Calculated properties

formula  space group  system  functional  remark  result
amorphous In-Ga oxide (In:Ga = 2:1)  -  In atom (bonded to 6 O; 3.67 Å from the defect) at interstitial H (charge -1; as H on metal; nearest metals Ga at 1.5 Å, In at 2.5 Å, Ga at 2.6 Å, Ga at 3.1 Å and In at 3.4 Å)  DFT (r2SCAN)  not checked against measurements; a learned potential made the glass; usually not the lowest form at this charge; includes a lasting rearrangement of the glass; without the cell's charged background, about 0.2 eV higher per unit of positive charge; with the core hole its sign may differ  initial-state In 1s binding-energy shift (relative to its element's mean in the defect-free film) 0.17 eV; initial-state In 1s binding-energy shift (relative to the same atom without the defect) 0.11 eV
Al8SbAs7  F-43m, #216  point defect Cu_Al, ordered-alloy host, Wyckoff position 16e, coordinated by 3 As and 1 Sb (mean bond length 2.49 Å)  r2SCAN with HSE06 band edges + a polaron self-interaction correction  this method missed its lab check on levels  zero phonon line (electron capture at charge -1) 0.23 eV; relaxation energy (electron capture at charge -1) 0.11 eV; mean phonon energy (electron capture at charge -1) 37 meV; lower bound on the Huang Rhys factor (electron capture at charge -1) 3.0; classical barrier to nonradiative capture (electron capture at charge -1) 0.03 eV
gallium zinc oxide (amorphous, 2 Ga per 1 Zn)  -  O atom (bonded to 2 Ga and 1 Zn; 2.71 Å from the defect) at interstitial H (charge -1; as H on metal; nearest metals Ga at 1.5 Å, Ga at 2.6 Å, Ga at 2.8 Å, Ga at 3.1 Å and Zn at 3.1 Å)  DFT (r2SCAN)  not checked against measurements; a learned potential made the glass; usually not the lowest form at this charge; includes a lasting rearrangement of the glass; without the cell's charged background, about 0.2 eV higher per unit of positive charge; with the core hole its sign may differ  initial-state O 1s binding-energy shift (relative to its element's mean in the defect-free film) -0.04 eV; initial-state O 1s binding-energy shift (relative to the same atom without the defect) -0.06 eV
rearrangement of adsorbed Ta(CH3O)5(NH) to adsorbed Ta(CH3OH)(CH3O)4N on the N-terminated (10-11) surface of ε-TaN  -  -  RPBE//rev-vdW-DF2  -  activation barrier from the adsorbed reactant 1.10 eV
product adduct in the gas-phase ligand-exchange reaction of TaHBr4 with AlH3 to give TaH2Br3 and AlH2Br  -  singlet state  ωB97X-D3(BJ)  -  Al-Br distance (bond that the reaction forms) 2.25 Å; Al-Br Mayer bond order (bond that the reaction forms) 1.16
bilayer of GaSe-type Ga2SSe (S-Ga-Ga-Se from the bottom) on H-MoTe2 midway between AbA BaaB and AbA CbbC stacking  -  site letters run upward, cations lowercase and anions uppercase, layers constrained to equal in-plane lattice constants  optB86b-vdW  not checked against measurements; sensitive to the choice of valence shells  energy relative to AbA BaaB stacking 18.99 meV per unit cell; interlayer spacing between the facing atomic planes 3.423 Å
(CH3)3CNH2 on acac-precovered Mo(110) (2.3 acac/nm²)  -  1.75 nm² cell, acac: acetylacetonate  rev-vdW-DF2  this method missed its lab check on clean surfaces; the layer has a lower arrangement that the search missed; the clean surface's cell may differ in width  change in adsorption energy from the clean surface (positive if weaker) 0.43 eV
outward N diffusion at IrAl(110) (Al/Ir termination)  -  weakest-bound of 3 N adatoms per supercell (5.9 atoms/nm²), from its preferred site 2.15 to 4.3 Å below the surface to its preferred subsurface site in the top 2.15 Å, others still adsorbed  r2SCAN+rVV10 on rescaled rev-vdW-DF2 geometries  not checked against measurements; the layer reconstructs the surface, and other reconstructions may be lower; a whole plane shifted sideways, so it may depend on the slab's size  overall barrier (without zero-point energy) 1.06 eV